Computed values

With DFT-r2SCAN, we obtain for the Σ3 (111)[11̄0] symmetric tilt CSL boundary in CsCl-type RuAl with Al substituted by Co (1 solute atom per 0.62 nm²) (remark: not checked against measurements) a segregation energy from a substitutional site in bulk RuAl (negative if bound) (most stable site) of -0.19 eV.